First-principles data

Calculations on a (110) film of RuTi (about 9 Å thick) with DFT (LDA) yield a density of states within about 0.2 eV of the Fermi energy of 0.726 states/eV per atom. Calculations on β-brass (ZnCu) in Pm-3m with DFT-PBE yield a density of states within about 0.2 eV of the Fermi energy of 0.252 states/eV per atom and a mean Fermi velocity ⟨vF⟩ of 13.40 10⁵ m/s. With r²SCAN+rVV10, we obtain for a FeB4(010) slab in Pnnm (d_slab = 5.3 Å) (remark: doubtful) a density of states within about 0.2 eV of the Fermi energy of 0.437 states/eV per atom. Calculations on a CoVSi(010) slab in Pnma (d_slab = 3.5 Å) with DFT (LDA) (remark: doubtful) yield a density of states within about 0.2 eV of the Fermi energy of 0.844 states/eV per atom. Calculations on Ti2NbHf2C5 in Imm2 with DFT-r2SCAN yield a density of states within about 0.2 eV of the Fermi energy of 0.193 states/eV per atom. Calculations on NiZr2 in I4/mcm with DFT-r2SCAN yield a density of states within about 0.2 eV of the Fermi energy of 0.911 states/eV per atom. With DFT-PBEsol, we obtain for a Co2PAs(010) slab in Pmn21 (d_slab = 5.2 Å) a density of states within about 0.2 eV of the Fermi energy of 1.001 states/eV per atom. Calculations on the (110) surface of TiRuNiAl in P4mm (4.3 Å film) with DFT (LDA) yield a density of states within about 0.2 eV of the Fermi energy of 0.755 states/eV per atom. With DFT-r2SCAN, we obtain for a thin film exposing the (100) face of IrTiSi2 (around 8 Å in thickness, indices relative to the ordered structure's axes, outermost Ir exchanged for Pt) a density of states within about 0.2 eV of the Fermi energy of 0.525 states/eV per atom. Calculations on a thin film exposing the (110) face of FeRu (thickness ≈ 8 Å, Ni substituted for the outermost Ru) with DFT-PBE (remark: doubtful) yield a density of states within about 0.2 eV of the Fermi energy of 1.193 states/eV per atom. With DFT-PBEsol, we obtain for a thin film exposing the (110) face of Sc2BC2 (thickness ≈ 9 Å, Be substituted for the outermost Sc) a density of states within about 0.2 eV of the Fermi energy of 0.437 states/eV per atom. With optB86b-vdW, we obtain for the (001) surface of rock-salt ZrN in Fm-3m (6.8 Å film) a density of states within about 0.2 eV of the Fermi energy of 0.379 states/eV per atom. Calculations on PbCdTe2 in R-3m with DFT-PBE (remark: doubtful) yield a density of states within about 0.2 eV of the Fermi energy of 0.096 states/eV per atom. With DFT-PBE, we obtain for an Al2In2Sr(100) slab in Imm2 (d_slab = 4.7 Å) a density of states within about 0.2 eV of the Fermi energy of 0.643 states/eV per atom. Calculations on a Tc2NbTa(110) slab in Fm-3m (d_slab = 9.0 Å) with DFT-PBE yield a density of states within about 0.2 eV of the Fermi energy of 0.818 states/eV per atom. With DFT (LDA), we obtain for a NiCoB2(010) slab in Pmc21 (d_slab = 3.9 Å) a density of states within about 0.2 eV of the Fermi energy of 1.032 states/eV per atom. Calculations on a VTi2CN2(11-20) slab in P3m1 (d_slab = 5.9 Å) with DFT (LDA) yield a density of states within about 0.2 eV of the Fermi energy of 0.561 states/eV per atom. With DFT-r2SCAN, we obtain for a CdAg2(110) slab in Immm (d_slab = 9.8 Å) a density of states within about 0.2 eV of the Fermi energy of 0.334 states/eV per atom. Calculations on a (001) film of Hf2Au (about 12 Å thick, with Zr for the outermost Hf) with DFT-PBEsol yield a density of states within about 0.2 eV of the Fermi energy of 1.133 states/eV per atom. Calculations on the (110) surface of MnFePtCo in P4mm (4.1 Å film) with DFT-PBE yield a density of states within about 0.2 eV of the Fermi energy of 0.597 states/eV per atom, a spin polarization P close to the Fermi level of -18.05 % and a largest on-site spin moment of 3.756 μB. Calculations on a NiPtFe2(110) slab in Pmmm (d_slab = 4.3 Å) with WC yield a density of states within about 0.2 eV of the Fermi energy of 1.100 states/eV per atom, a spin polarization P close to the Fermi level of -64.91 % and a largest on-site spin moment of 2.963 μB. Calculations on a FeNi(001) slab in Pmma (d_slab = 4.3 Å) with DFT-PBEsol yield a density of states within about 0.2 eV of the Fermi energy of 0.699 states/eV per atom, a spin polarization P close to the Fermi level of -48.95 % and a largest on-site spin moment of 2.812 μB. Calculations on the (11-20) surface of TaPbSe2 in P-6m2 (8.5 Å film) with AM05 (remark: doubtful) yield a density of states within about 0.2 eV of the Fermi energy of 0.321 states/eV per atom. Calculations on ZrSiC2 in Pmc21 with DFT-PBE (remark: doubtful) yield a density of states within about 0.2 eV of the Fermi energy of 0.032 states/eV per atom.